Computed values

gas-phase reaction AlH2(nPr) → AlH + C3H8; transition-state theory on ωB97M-V//PBE0-D3(BJ) (remark: not checked against measurements); base-10 logarithm of the high-pressure limiting rate constant (in s⁻¹) at 200 °C -15.8; base-10 logarithm of the high-pressure limiting rate constant (in s⁻¹) at 300 °C -10.9; base-10 logarithm of the high-pressure limiting rate constant (in s⁻¹) at 400 °C -7.4
gas-phase reaction AsEt3 → AsHEt2 + C2H4; transition-state theory on PBE0-D3(BJ) (remark: not checked against measurements); base-10 logarithm of the high-pressure limiting rate constant (in s⁻¹) at 200 °C -15.5; base-10 logarithm of the high-pressure limiting rate constant (in s⁻¹) at 300 °C -10.4; base-10 logarithm of the high-pressure limiting rate constant (in s⁻¹) at 400 °C -6.7
gas-phase reaction WHBr4 → WBr3 + HBr; transition-state theory on CCSD(T)//PBE0-D3(BJ) (remark: not checked against measurements; the program warned about an electronic state; the products need a change of spin); base-10 logarithm of the high-pressure limiting rate constant (in s⁻¹) at 200 °C -7.4; base-10 logarithm of the high-pressure limiting rate constant (in s⁻¹) at 300 °C -3.6; base-10 logarithm of the high-pressure limiting rate constant (in s⁻¹) at 400 °C -1.0
the gas-phase reaction SnH3(OiPr) → SnH3(OH) + propene; transition-state theory on r2SCAN-D4//PBE0-D3(BJ) (remark: not checked against measurements); base-10 logarithm of the high-pressure limiting rate constant (in s⁻¹) at 200 °C -11.9; base-10 logarithm of the high-pressure limiting rate constant (in s⁻¹) at 300 °C -7.4; base-10 logarithm of the high-pressure limiting rate constant (in s⁻¹) at 400 °C -4.3
gas-phase reaction ZnMe(NMe2) → ZnHMe + MeN=CH2; transition-state theory on ωB97M-V//PBE0-D3(BJ) (remark: not checked against measurements); base-10 logarithm of the high-pressure limiting rate constant (in s⁻¹) at 200 °C -6.4; base-10 logarithm of the high-pressure limiting rate constant (in s⁻¹) at 300 °C -2.9; base-10 logarithm of the high-pressure limiting rate constant (in s⁻¹) at 400 °C -0.4
the gas-phase reaction SiEt4 → SiHEt3 + C2H4; transition-state theory on CCSD(T)//PBE0-D3(BJ) (remark: not checked against measurements); base-10 logarithm of the high-pressure limiting rate constant (in s⁻¹) at 200 °C -27.1; base-10 logarithm of the high-pressure limiting rate constant (in s⁻¹) at 300 °C -19.9; base-10 logarithm of the high-pressure limiting rate constant (in s⁻¹) at 400 °C -14.9
gas-phase reaction GaMe2(NEt2) → GaMe2(NHEt) + C2H4; transition-state theory on ωB97M-V//PBE0-D3(BJ) (remark: not checked against measurements); base-10 logarithm of the high-pressure limiting rate constant (in s⁻¹) at 200 °C -17.9; base-10 logarithm of the high-pressure limiting rate constant (in s⁻¹) at 300 °C -12.4; base-10 logarithm of the high-pressure limiting rate constant (in s⁻¹) at 400 °C -8.5
the gas-phase reaction Cu(OMe) → CuH + HCHO; transition-state theory on ωB97M(2)//PBE0-D3(BJ) (remark: not checked against measurements); base-10 logarithm of the high-pressure limiting rate constant (in s⁻¹) at 200 °C 0.8; base-10 logarithm of the high-pressure limiting rate constant (in s⁻¹) at 300 °C 2.9; base-10 logarithm of the high-pressure limiting rate constant (in s⁻¹) at 400 °C 4.4